DFT results

r2SCAN+rVV10 run on antipolar orthorhombic Pbca HfO2 with a tellurium cation fraction of 3.12%, stress-free, one quasi-random Hf31TeO64 cell finished: mean net Bader charge of Te = 2.48 e, mean net Bader charge of Hf = 2.73 e, mean net Bader charge of O = -1.36 e